DFT results

HSE06 on r2SCAN geometries predicts that an O atom (neighbours Zn at 1.93 Å (which has 3 O), Zn at 1.96 Å (4 O), Zn at 1.98 Å (4 O), In at 2.35 Å (6 O); 2.64 Å from the defect) at interstitial H (charge 0; as H on metal; nearest metals Zn at 1.8 Å, Zn at 1.8 Å, In at 3.0 Å, In at 3.1 Å and Zn at 3.2 Å) in amorphous In-Zn oxide (In:Zn = 1:2) (remark: a learned potential made the glass; the structure isn't a minimum in HSE06; this form is never the stable one in HSE06) has an integrated s spin density within the atom's PAW sphere of 0.003 electrons and a np↑ − np↓ within the atomic PAW sphere of 0.077 electrons.
HSE06 on r2SCAN geometries gives an O atom (neighbours Zn at 1.89 Å (which has 3 O), Zn at 1.91 Å (4 O), In at 2.03 Å (4 O); 3.22 Å from the defect) at an O vacancy (charge +1; the missing O was bonded to 1 In and 3 Zn; nearest metals Zn at 1.3 Å, Zn at 1.7 Å, Zn at 2.3 Å, In at 2.6 Å and Zn at 3.3 Å) in amorphous In-Zn-O with In:Zn = 1:5 (remark: a learned potential made the glass; it may ionize in a larger cell; this form is never the stable one in HSE06) an integrated s spin density within the atom's PAW sphere of 0.003 electrons and a np↑ − np↓ within the atomic PAW sphere of 0.035 electrons.
HSE06 on r2SCAN geometries predicts that an In atom (neighbours O at 2.06, 2.13, 2.18, 2.21, 2.22 and 2.33 Å; nearest metal Ga at 3.02 Å; 3.66 Å from the defect) at an O vacancy holding one H (charge 0; as H on metal; the missing O was bonded to 3 In and 1 Ga; nearest metals Ga at 1.9 Å, In at 2.6 Å, In at 2.6 Å, In at 3.2 Å and Ga at 3.2 Å) in a-InGaZnO4 at a low density of 5.53 g/cm³ (remark: a learned potential made the glass; this form is never the stable one in HSE06) has an integrated s spin density within the atom's PAW sphere of 0.001 electrons, a np↑ − np↓ within the atomic PAW sphere of 0.001 electrons and a l = 2 spin population in the atom's PAW augmentation sphere of 0.001 electrons.
HSE06 on r2SCAN geometries gives an O atom (neighbours Ga at 1.81 Å (which has 4 O), Zn at 1.89 Å (3 O), Zn at 1.96 Å (4 O); 3.1 Å from the defect) at an O vacancy (charge +1; the missing O was bonded to 2 Ga and 1 Zn; nearest metals Zn at 1.9 Å, Ga at 2.1 Å, Ga at 2.3 Å, Ga at 3.5 Å and Zn at 3.8 Å) in amorphous Ga-Zn-O with Ga:Zn = 2:1 (remark: a learned potential made the glass; this form is never the stable one in HSE06) an integrated s spin density within the atom's PAW sphere of 0.006 electrons and a np↑ − np↓ within the atomic PAW sphere of 0.047 electrons.
HSE06 on r2SCAN geometries predicts that an H atom (neighbours Zn at 2.04 Å (which has 5 O), Ga at 2.14 Å (5 O); nearest O at 2.18 and 2.36 Å) with the most spin in its sphere at interstitial H (charge 0; as H on metal; nearest metals Zn at 2.0 Å, Ga at 2.1 Å, Ga at 2.6 Å, Ga at 2.9 Å and Ga at 3.2 Å) in amorphous In-Ga-Zn oxide (In:Ga:Zn = 1:4:1) (remark: a learned potential made the glass; this form is never the stable one in HSE06) has an integrated s spin density within the atom's PAW sphere of 0.308 electrons.
LAK on r2SCAN geometries predicts that an O atom (neighbours Ga at 1.93 Å (which has 4 O), Ga at 2.17 Å (6 O), In at 2.19 Å (6 O), In at 2.36 Å (6 O); 2.62 Å from the defect) at an O vacancy holding two H (charge +1; as H2; the missing O was bonded to 3 Ga; nearest metals Ga at 2.2 Å, Ga at 2.2 Å, Ga at 2.5 Å, In at 3.5 Å and Ga at 3.7 Å) in amorphous In-Ga-O with In:Ga = 1:5 (remark: a learned potential made the glass; it may ionize in a larger cell; this form is never the stable one in HSE06) has an integrated s spin density within the atom's PAW sphere of 0.005 electrons and a np↑ − np↓ within the atomic PAW sphere of 0.044 electrons.
HSE06 on r2SCAN geometries predicts that an H atom (neighbours In at 1.81 Å (which has 5 O), In at 2.11 Å (4 O); nearest O at 2.63 and 2.69 Å) at an O vacancy holding one H (charge 0; as H on metal; the missing O was bonded to 3 In and 1 Ga; nearest metals In at 1.8 Å, In at 2.4 Å, Ga at 2.5 Å, In at 3.5 Å and In at 3.6 Å) in a-InGaZnO (In:Ga:Zn = 2:1:1) (remark: a learned potential made the glass; this form is never the stable one in HSE06) has an integrated s spin density within the atom's PAW sphere of 0.003 electrons.
HSE06 on r2SCAN geometries predicts that a Zn atom (neighbours O at 1.92, 1.95 and 1.96 Å; nearest metal Ga at 2.70 Å; 1.92 Å from the defect) at an O vacancy (charge +1; the missing O was bonded to 1 In and 2 Zn; nearest metals Zn at 1.8 Å, In at 1.9 Å, Zn at 1.9 Å, Zn at 2.9 Å and In at 3.0 Å) in a-InGaZnO (In:Ga:Zn = 1:1:4) (remark: a learned potential made the glass; this form is never the stable one in HSE06) has an integrated s spin density within the atom's PAW sphere of 0.011 electrons, a np↑ − np↓ within the atomic PAW sphere of 0.028 electrons and a l = 2 spin population in the atom's PAW augmentation sphere of 0.014 electrons.